First-principles data

crystal, space group, system, theory, result
TiPtPd, "Pnma, orthorhombic", "neutral Pt-site vacancy (V_Pt), 24-atom simulation cell", r²SCAN, "near-Fermi-level density of states (DOS, window half-width ≈ 0.4 eV) 0.656 states/eV per atom"
Zr4RuRh, P4/mmm, "neutral Zr-on-Rh antisite, 24-atom cell", r²SCAN, "near-Fermi-level density of states (DOS, window half-width ≈ 0.4 eV) 0.928 states/eV per atom"
Zr₅Si₃, "P-31m, trigonal", "substitutional Sb on the Si site (Sb_Si), site fraction 1/18", r²SCAN+SOC, "near-Fermi-level density of states (DOS, window half-width ≈ 0.4 eV) 0.494 states/eV per atom"
Ca₂Ga₂Al₅, "P4/mmm, tetragonal", "substitutional Si on the Ga site (Si_Ga), site fraction 1/8", r²SCAN, "near-Fermi-level density of states (DOS, window half-width ≈ 0.4 eV) 0.306 states/eV per atom"
CaPd₂GeSi, "P4/nmm, tetragonal", -, r²SCAN+SOC, "near-Fermi-level density of states (DOS, window half-width ≈ 0.4 eV) 0.446 states/eV per atom"
Ba₄Cu₃, "C2/m, monoclinic", -, HSE06, "near-Fermi-level density of states (DOS, window half-width ≈ 0.4 eV) 0.702 states/eV per atom; Hill-averaged shear modulus G_H 8.40 GPa; E_Hill 21.20 GPa; Poisson's ratio from the Hill-averaged bulk and shear moduli 0.262; aggregate compressional wave velocity V_P 2.438 km/s; polycrystalline shear wave velocity 1.385 km/s"
RuN₂ (ruthenium dinitride), "Pnnm, orthorhombic", "substitutional B on the N site (B_N), site fraction 1/16", r²SCAN+SOC, "near-Fermi-level density of states (DOS, window half-width ≈ 0.4 eV) 0.414 states/eV per atom"
Zr₁₀Mo₁₀BC₁₄, "P1, triclinic", -, PBEsol, "near-Fermi-level density of states (DOS, window half-width ≈ 0.4 eV) 0.445 states/eV per atom"
ScZr₁₂Zn₃, "P4/mmm, tetragonal", "substitutional Hf on the Zr site (Hf_Zr) (site 3 of 5), site fraction 1/24", PBEsol, "near-Fermi-level density of states (DOS, window half-width ≈ 0.4 eV) 1.026 states/eV per atom"
IrRhPd, "P-3m1, trigonal", "neutral Rh-site vacancy (V_Rh), 54-atom simulation cell", PBEsol, "near-Fermi-level density of states (DOS, window half-width ≈ 0.4 eV) 1.252 states/eV per atom"
Sr2Ni2SnSi3, Cm, -, SOGGA11, "near-Fermi-level density of states (DOS, window half-width ≈ 0.4 eV) 0.449 states/eV per atom"
In2Ga2N3As, Cm, "neutral In vacancy (next to 2 N), 32-atom cell", HSE12s, "near-Fermi-level density of states (DOS, window half-width ≈ 0.4 eV) 0.030 states/eV per atom"
CaLaPdCu, F-43m, "neutral Cu-on-Pd antisite, 32-atom cell", r²SCAN, "near-Fermi-level density of states (DOS, window half-width ≈ 0.4 eV) 0.619 states/eV per atom"
Sc₄SbS₂, "Cmcm, orthorhombic", -, HSE06, "near-Fermi-level density of states (DOS, window half-width ≈ 0.4 eV) 0.397 states/eV per atom"
La₃Pd₄Zn₄, "C2/m, monoclinic", "substitutional Ge on the Zn site (Ge_Zn), site fraction 1/12", r²SCAN+D3(BJ)-ATM, "near-Fermi-level density of states (DOS, window half-width ≈ 0.4 eV) 0.513 states/eV per atom"
WC-type niobium nitride, -, "substitutional Ni on the Nb site (Ni_Nb), site fraction 1/18", r²SCAN, "near-Fermi-level density of states (DOS, window half-width ≈ 0.4 eV) 0.163 states/eV per atom"